Crystal, Space group, System, Theory, Remark, Result
α-cristobalite SiO2(101) with a trimethylsiloxy grafting density of 2.4 nm⁻² and 2.4 OH groups per nm², -, "band of the umbrella of CH3 bonded to Si (the lower in wavenumber of 2 such; one mode per cell) at the reacting site after the step O-H* + HfCl4 → O-HfCl3* + HCl, 1.6 nm² cell", PBEsol, not checked against measurements; one of several forms of this termination; the product may have lower forms, "infrared intensity (per cell, field normal to the surface) 1.0 km/mol"
monoclinic HfO2, P21/c, "La on Hf's site next to Zr on Hf's site, charge 0, spin 1/2, about C1 symmetry, nucleus: La with 7 O at 2.24 to 2.44 Å, part of the defect, 2.36 Å from the atom with the most spin", PBEsol on HSE06 geometries, -, net spin on the atom (in its Voronoi cell) 0.028 electrons
"EtSH adsorbed on hydroxylated α-Al2O3(1-102), with 4.1 terminal OH and 4.1 bridging OH per nm²", -, "coverage 0.82 per nm², intact", r²SCAN+rVV10, "at best metastable, as a reacted form is lower in r2SCAN+rVV10", "shortest bond from adsorbate S to surface Al 2.44 Å; shortest hydrogen bond (S-H···O, from the adsorbate's H to the acceptor) 1.43 Å; largest change in S-H bond length on adsorption 0.120 Å; largest change in S-C bond length on adsorption 0.011 Å"